trigonal SnGe<sub>5</sub>Se<sub>5</sub>Te [P3m1], at 1.5 GPa / HSE (remark: without LO-TO splitting) / highest Γ-point phonon frequency: 207 cm⁻¹
zinc-blende BeS [F-43m], +2% uniaxial strain along [001] / r²SCAN (remark: without LO-TO splitting) / highest Γ-point phonon frequency: 549 cm⁻¹
tetragonal Cs<sub>2</sub>AlH<sub>5</sub> [P4/mmm] / r²SCAN (remark: without LO-TO splitting) / highest Γ-point phonon frequency: 1510 cm⁻¹
tetragonal SrNb<sub>2</sub>Ir<sub>2</sub> [I4/mmm] / GGA-PBEsol (remark: without LO-TO splitting) / highest Γ-point phonon frequency: 247 cm⁻¹